Computed values

Sc$_{4}$ZrN$_{4}$ [I4/m]; HSE06; density of states N(E) averaged over approximately E$_{F}$ ± 0.2 eV 0.249 states/eV per atom
BiAlO3, (001) film, about 10 Å thick (on the ordered crystal's own axes), with La for the outermost Bi; HISS+SOC; calculated direct band gap 4.435 eV
SrCaMg$_{4}$Ag$_{8}$ [P4/mmm]; r²SCAN+D4; density of states N(E) averaged over approximately E$_{F}$ ± 0.4 eV 0.349 states/eV per atom
La$_{4}$As$_{2}$TeS [Imma], neutral v$_{La}$ defect (next to 3 As, 1 S and 2 Te), 32-atom cell, from the pure elements; SevenNet-0 (machine-learned potential); ΔE$_{f}$ 2.50 eV
IrB [Pnma], (100) surface, 11.5 Å film; LDA; density of states N(E) averaged over approximately E$_{F}$ ± 0.2 eV 0.136 states/eV per atom
Pd8InSn2 [Immm], (001) surface, 18.2 Å film; HSE06; calculated energy band gap 0.00 eV
Mo$_{2}$V$_{2}$S$_{5}$Se$_{3}$ [Pm], neutral Va$_{V}$ defect (next to 1 S and 5 Se), 24-atom cell; HISS (remark: doubtful: the cell, or its vacuum, may be too small for this result); density of states N(E) averaged over approximately E$_{F}$ ± 0.4 eV 0.233 states/eV per atom
MgAl4O7 [C2/c], neutral Al vacancy (site 1 of 2), 48-atom cell; TM; net spin magnetic moment per cell 3 Bohr magnetons; maximum site-projected spin moment 0.710 Bohr magnetons
NiZnAs [F$\bar{4}$3m], Pd$_{Ni}$ defect, 1 in 8; LDA (remark: doubtful: it includes the strain energy of another functional's geometry); substitution energy 0.00 eV
NbMn$_{4}$In [F$\bar{4}$3m], neutral v$_{Nb}$ defect, 24-atom cell, from the pure elements; GGA-PBEsol; ΔE$_{f}$ 4.21 eV
Sc5Co4Pd [P4/mmm], (101) surface, 9.1 Å film; BEEF-vdW; WF 3.73 eV
NbV2C [Cmcm], (010) surface, 4.4 Å film; r²SCAN; avg. NN distance r$_{NN}$ 2.240 Å; slab thickness d between the centres of the outermost atoms 3.346 Å; minimum nearest-neighbour distance 2.228 Å
AuAlClBr$_{3}$ [P1]; HSE06+D3; a 5.737 Å; cell length b 6.368 Å; unit-cell parameter c 6.983 Å; ρ$_{calc}$ 4.079 g/cm³; avg. NN distance r$_{NN}$ 2.279 Å; mean layer spacing 5.088 Å
ZrICl [C2/m], Br$_{Cl}$ defect, 8.33% Br; SCAN+rVV10; calculated maximum bandgap in the neighbourhood of the Fermi energy 0.613 eV; calculated HOMO-LUMO gap 0.613 eV
scheelite-type BaMoO$_{4}$ [I4$_{1}$/a], In$_{Mo}$ defect, 1 in 4; r²SCAN (remark: doubtful: the cell's symmetry or starting geometry may have kept it from a lower structure); calculated HOMO-LUMO gap 0.000 eV
ordered InP$_{0.25}$Sb$_{0.75}$ [R3m]; SG4 (remark: doubtful: it includes the strain energy of another functional's geometry); ΔH$_{f}$ -0.01 eV/atom
α-AgGaO$_{2}$, Fe$_{Ga}$ defect, 1 in 13; HSE06; substitution energy 0.67 eV
Ti2ZnAl [P4/mmm], neutral Ti-on-Zn antisite, 32-atom cell, from the pure elements; LDA (remark: doubtful: it includes the strain energy of another functional's geometry); ΔE$_{f}$ 0.75 eV
In4PAs2Sb [P-42m], neutral As-on-P antisite, 32-atom cell, from the pure elements; PET-OMat-S (machine-learned potential); ΔE$_{f}$ -0.09 eV
Fe$_{2}$Pd [Fd$\bar{3}$m], neutral v$_{Fe}$ defect, 24-atom cell; r²SCAN; density of states N(E) averaged over approximately E$_{F}$ ± 0.4 eV 0.568 states/eV per atom; spin polarization around the Fermi energy -54.69 %; net spin magnetic moment per cell 45.65 Bohr magnetons; maximum site-projected spin moment 3.012 Bohr magnetons
RhCo$_{3}$ [Pm$\bar{3}$m]; GGA-PBEsol; density of states N(E) averaged over approximately E$_{F}$ ± 0.2 eV 1.373 states/eV per atom; mean Fermi velocity ⟨v$_{F}$⟩ 3.045 10⁵ m/s; spin polarization around the Fermi energy -39.01 %; modulus of rigidity (Hill average) 111.6 GPa; Young's modulus (Voigt–Reuss–Hill average) 287.4 GPa; C$_{11}$ 310.4 GPa
Ca$_{2}$Pt$_{7}$CuP$_{3}$ [I$\bar{4}$m2], neutral v$_{Pt}$ defect (site 2 of 4), 26-atom cell, from the pure elements; HSE06 (remark: doubtful: it includes the strain energy of another functional's geometry); ΔE$_{f}$ 1.99 eV
NaLiFe$_{2}$P$_{2}$ [P4mm]; PBEsol+DMFT; largest long-lived d-shell local moment in the paramagnetic state 0.201 Bohr magnetons; max. instantaneous d moment 1.701 Bohr magnetons
RhPtNiGa [F-43m]; LDA (remark: doubtful: it includes the strain energy of another functional's geometry); ΔH$_{f}$ -0.36 eV/atom